Computed values

cubic tantalum (Ta) (space group #229), one nitrogen atom captured by a single vacancy, N coordinated by 6 Ta by r2SCAN → lowest of the three local vibrational mode energies of N (host atoms fixed) 58 meV, intermediate ħω of the three localized N modes in a rigid host lattice 60 meV, highest vibrational mode energy ħω of N (host atoms fixed) 85 meV
a-InGaO (In:Ga = 3:1), O atom (bonded to 4 In; 2.88 Å from the defect) at interstitial H (charge -1; as a hydroxyl; nearest metals In at 2.5 Å, In at 2.5 Å, In at 2.6 Å, In at 2.8 Å and In at 3.2 Å) by LAK on r2SCAN geometries (remark: such values missed their lab check; a learned potential made the glass; metals trap two of the electrons, and in HSE06 such forms are almost never as stable as charge +1; includes a lasting rearrangement of the glass) → ¹⁷O QCC (C_Q) -1.49 MHz
m-hafnium oxide, La replacing Hf adjacent to Zr replacing Hf, total magnetic moment 3 μB for q = +2 and 2 μB for q = +1 by HSE06 (remark: the host also self-traps holes; from an extrapolated curve; such barriers missed their lab check, and real ones can be far lower) → height of the crossing point above the initial-state minimum in the configuration coordinate diagram, hole capture at q = +1 0.17 eV, Marcus hole-capture barrier, q = +1 0.18 eV
chemisorbed atomic O on an Ru(10-15) surface carrying 1.2 × 10¹⁴ cyclohexa-1,3-diene molecules per cm², 1.69 nm² cell, chd: 1,3-cyclohexadiene by optB88-vdW//rev-vdW-DF2 (remark: the same calculation in rev-vdW-DF2 missed its lab check on clean surfaces; the clean surface's cell may differ in width) → adsorption energy difference from the bare surface (positive if weaker) -0.07 eV